Crystal & System & Functional & Remark & Result \\
\hline
amorphous Ga2O3 & O atom (neighbours Ga at 1.87 Å (which has 4 O), Ga at 1.87 Å (4 O), Ga at 2.10 Å (4 O); 2.22 Å from the defect) at an O vacancy holding one H (charge -1; as H on metal; the missing O was bonded to 3 Ga; nearest metals Ga at 2.0 Å, Ga at 2.0 Å, Ga at 2.6 Å, Ga at 2.7 Å and Ga at 3.0 Å) & HSE06 on r²SCAN geometries & such values missed their lab check; a learned potential made the glass; metals trap two of the electrons; the sign means little, as η is near 1 & NQCC C_Q for ¹⁷O -5.45 MHz; asymmetry parameter η of the electric field gradient tensor 1 \\
amorphous oxide of Ga and Zn in the atomic ratio 2:1 & O atom (bonded to 2 Ga and 1 Zn; 3.35 Å from the defect) at interstitial H (charge -1; as a hydroxyl; nearest metals Ga at 2.4 Å, Zn at 2.6 Å, Zn at 2.7 Å, Zn at 3.1 Å and Ga at 3.2 Å) & LAK on r²SCAN geometries & such values missed their lab check; a learned potential made the glass; metals trap two of the electrons & NQCC C_Q for ¹⁷O 5.11 MHz \\
amorphous multicomponent oxide with In, Ga and Zn cations in a mole ratio of 1:4:1 & O atom (bonded to 2 In and 1 Ga; 2.98 Å from the defect) at an O vacancy holding two H (charge +2; as one H on metal and a hydroxyl; the missing O was bonded to 1 In, 1 Ga and 1 Zn; nearest metals Ga at 2.0 Å, In at 2.2 Å, Zn at 2.2 Å, Ga at 3.2 Å and Ga at 3.8 Å) & LAK on r²SCAN geometries & such values missed their lab check; a learned potential made the glass & NQCC C_Q for ¹⁷O 6.08 MHz \\
amorphous multicomponent oxide with In, Ga and Zn cations in a mole ratio of 5:1:6 & O atom (bonded to 1 In, 1 Ga and 2 Zn at 1.82 to 2.29 Å), pristine structure from quench run 5 & r²SCAN with semicore states & such values missed their lab check; a learned potential made the glass & NQCC C_Q for ¹⁷O -2.91 MHz \\
amorphous oxide of In and Ga in the atomic ratio 3:1 & O atom (bonded to 3 In and 1 Ga at 1.97 to 2.20 Å), pristine structure from quench run 5 & r²SCAN with semicore states & such values missed their lab check; a learned potential made the glass & NQCC C_Q for ¹⁷O 1.54 MHz \\
amorphous oxide of Ga and Zn in the atomic ratio 1:2 & O atom (bonded to 1 Ga and 2 Zn; 2.52 Å from the defect) at an O vacancy (charge 0; the missing O was bonded to 4 Zn; nearest metals Zn at 1.7 Å, Zn at 1.8 Å, Zn at 2.0 Å, Zn at 3.1 Å and Zn at 3.3 Å) & LAK on r²SCAN geometries & such values missed their lab check; a learned potential made the glass & NQCC C_Q for ¹⁷O 3.83 MHz \\
amorphous In-Ga-Zn oxide (In:Ga:Zn = 1:1:2) & O atom (bonded to 1 Ga and 2 Zn; 3.01 Å from the defect) at an O vacancy holding one H (charge -1; as H on metal; the missing O was bonded to 1 In, 1 Ga and 1 Zn; nearest metals Ga at 1.7 Å, In at 2.2 Å, Zn at 2.4 Å, Zn at 3.1 Å and Zn at 3.2 Å) & r²SCAN & such values missed their lab check; a learned potential made the glass; it may ionize in a larger cell; metals trap two of the electrons, and in HSE06 such forms are almost never as stable as charge +1 & NQCC C_Q for ¹⁷O 4.81 MHz; asymmetry parameter η of the electric field gradient tensor 0.57 \\
amorphous form of InGaZnO4 & O atom (bonded to 1 In, 1 Ga and 2 Zn; to 1 In, 1 Ga and 1 Zn without the defect; 2.89 Å from the defect) at an O vacancy with one H 2.1 Å away (charge -1; as H on metal; the missing O was bonded to 1 Ga and 2 Zn; the metals nearest to the vacant site are Zn at 1.4 Å, Ga at 1.6 Å, Zn at 2.8 Å, Zn at 3.4 Å and Zn at 3.6 Å) & r²SCAN & such values missed their lab check; a learned potential made the glass; metals trap two of the electrons, and in HSE06 such forms are almost never as stable as charge +1 & NQCC C_Q for ¹⁷O 3.96 MHz; asymmetry parameter η of the electric field gradient tensor 0.89 \\
amorphous In-Ga-Zn oxide (In:Ga:Zn = 4:1:1) & O atom (bonded to 3 In and 1 Zn; 2.39 Å from the defect) at two interstitial H from a split H2 (charge 0; as one H on metal and a hydroxyl; the metals nearest to either H are In at 1.8 Å, In at 2.6 Å, In at 2.6 Å, In at 2.6 Å and In at 2.7 Å) & HSE06 on r²SCAN geometries & such values missed their lab check; a learned potential made the glass & NQCC C_Q for ¹⁷O 4.24 MHz \\
amorphous Ga-Zn oxide (Ga:Zn = 1:1) & O atom (bonded to 3 Ga and 1 Zn; 3.14 Å from the defect) at an O vacancy holding one H (charge -1; as H on metal; the missing O was bonded to 2 Ga and 1 Zn; nearest metals Ga at 1.2 Å, Ga at 1.7 Å, Zn at 2.7 Å, Ga at 3.5 Å and Zn at 3.6 Å) & HSE06 on r²SCAN geometries & such values missed their lab check; a learned potential made the glass; metals trap two of the electrons; the sign means little, as η is near 1 & NQCC C_Q for ¹⁷O 3.74 MHz \\
amorphous multicomponent oxide with In, Ga and Zn cations in a mole ratio of 2:1:2 & O atom (bonded to 2 In, 1 Ga and 1 Zn; 3.95 Å from the defect) at an O vacancy (charge +2; the missing O was bonded to 1 In, 1 Ga and 1 Zn; nearest metals Zn at 2.7 Å, Zn at 2.7 Å, Ga at 2.8 Å, In at 3.1 Å and Ga at 3.6 Å) & LAK on r²SCAN geometries & such values missed their lab check; a learned potential made the glass; includes a lasting rearrangement of the glass & NQCC C_Q for ¹⁷O -2.03 MHz \\
amorphous In-Ga-Zn oxide (In:Ga:Zn = 1:2:1) & O atom (bonded to 2 Ga at 1.81 to 1.86 Å), defect-free, quenched sample 8 & r²SCAN with semicore states & such values missed their lab check; a learned potential made the glass & NQCC C_Q for ¹⁷O 4.81 MHz \\
amorphous oxide of In and Ga in the atomic ratio 1:2 & O atom (bonded to 1 In and 3 Ga; 3.75 Å from the defect) at an O vacancy holding one H (charge +1; as H on metal; the missing O was bonded to 1 In and 2 Ga; nearest metals Ga at 1.9 Å, In at 2.3 Å, Ga at 2.5 Å, Ga at 2.8 Å and Ga at 3.5 Å) & LAK on r²SCAN geometries & such values missed their lab check; a learned potential made the glass & NQCC C_Q for ¹⁷O 1.32 MHz \\
amorphous oxide of Ga and Zn in the atomic ratio 1:5 & O atom (neighbours Ga at 1.84 Å (which has 4 O), Zn at 2.03 Å (4 O), Zn at 2.09 Å (4 O), Zn at 2.17 Å (3 O); 2.99 Å from the defect) at an O vacancy holding one H (charge +1; as H on metal; the missing O was bonded to 1 Ga and 2 Zn; nearest metals Zn at 1.7 Å, Zn at 1.8 Å, Ga at 2.9 Å, Zn at 3.0 Å and Zn at 3.5 Å) & HSE06 on r²SCAN geometries & such values missed their lab check; a learned potential made the glass & NQCC C_Q for ¹⁷O 4.42 MHz; asymmetry parameter η of the electric field gradient tensor 0.65 \\
amorphous multicomponent oxide with In, Ga and Zn cations in a mole ratio of 1:3:6 & O atom (bonded to 2 Ga and 1 Zn; 2.92 Å from the defect) at an O vacancy (charge 0; the missing O was bonded to 4 Zn; nearest metals Zn at 1.6 Å, Zn at 1.8 Å, Zn at 1.8 Å, Zn at 2.9 Å and Zn at 3.1 Å) & r²SCAN & such values missed their lab check; a learned potential made the glass & NQCC C_Q for ¹⁷O 5.41 MHz; asymmetry parameter η of the electric field gradient tensor 0.50 \\
amorphous oxide of In and Ga in the atomic ratio 1:5 & O atom (bonded to 1 In and 2 Ga; 3.96 Å from the defect) at an O vacancy holding one H (charge -1; as H on metal; the missing O was bonded to 3 Ga; nearest metals Ga at 1.8 Å, Ga at 1.8 Å, Ga at 2.6 Å, Ga at 3.4 Å and Ga at 3.5 Å) & r²SCAN & such values missed their lab check; a learned potential made the glass; metals trap two of the electrons, and in HSE06 such forms are almost never as stable as charge +1; includes a lasting rearrangement of the glass & NQCC C_Q for ¹⁷O 5.26 MHz; asymmetry parameter η of the electric field gradient tensor 0.63 \\